Simulation summary

NbRhCu4 (space group No. 216), Hf-on-Nb substitution, 1 out of 4 by r2SCAN-L => substitution energy -1.1 eV
AlNbO4 (space group I41md) by r2SCAN+D3(BJ) => hole mass (harmonic mean over directions) 1.719 m_e
Li4Ba2SrCaBi4 (space group No. 12) by DFT-HSE06 => density 5.792 g/cm³, mean distance to the nearest neighbour 3.056 Å, lattice constant a 19.13 Å, lattice constant b 4.950 Å, lattice constant c 8.571 Å, β of the conventional cell 116.6 °
CaFe2SiP (space group I4mm), neutral Si vacancy, 25-atom cell by HSEsol (remark: doubtful: the cells may be in different spin or electronic states, so their differences needn't come from the stated change) => density of states within about 0.4 eV of the Fermi level 0.237 states/eV per atom, net spin moment of the cell 26.1 μB
RuIr3 (space group No. 221), (111) face, 4.4 Å thin film by DFT-HSE06 => work function 5.5 eV
MnFe3Ni4 (space group P2/m) by DFT-PBEsol => density of states within about 0.4 eV of the Fermi level 1.059 states/eV per atom, spin polarisation near the Fermi level 7.46 %, largest spin moment on one atom 2.541 μB
V4PdS8 (space group No. 119) by DFT-r2SCAN => density of states within about 0.4 eV of the Fermi level 0.930 states/eV per atom
Cu2Sb-type manganese aluminum germanide (space group No. 129) by DFT (LDA) => density of states within about 0.4 eV of the Fermi level 0.600 states/eV per atom, spin polarisation near the Fermi level -26.39 %, largest spin moment on one atom 2.097 μB [experiment: ordered moment 1.7 μB (Cu2Sb type, for Mn, M(I) site)]
ScCr2Te4 (space group No. 12), (001) face, 12.2 Å thin film by DFT (LDA) => magnetic moment 1.0 μB/atom
In3Al3PSb5 (space group No. 156), neutral Sb-on-In antisite (next to 4 Sb), 36-atom supercell by HSEsol => theoretical gap between filled and empty levels 0.000 eV, net spin moment of the cell 0.000 μB, largest spin moment on one atom 0.000 μB
Cd2Zn3STe4 (space group No. 160) by Stillinger-Weber (force field) => lowest optical phonon at the zone centre (negative if imaginary) 32.80 cm⁻¹
ZrNbTiGe2 (space group Cmmm) by MS1 (remark: doubtful: it includes the strain energy of another functional's geometry) => energy of mixing from Zr2TiGe2 and Nb2TiGe2 in the P4/mbm structure 4.797 meV/atom